DFT results

1. H_i near the SiO$_2$/4H-SiC interface on the polar c-plane faces, 4.6 Å into the 4H-SiC from interface 1, the Si face, (0001), of 4H-SiC against SiO2, bonded to 1 C + 1 Si at charge +1, bonded to 3 Si at charge -1: r2SCAN (remark: one site in one model; a metastable level in HSE06; the same calculation in HSE06 missed its lab check) ε(+1/0) − E$_{VBM}$, 4H-SiC 1.84 eV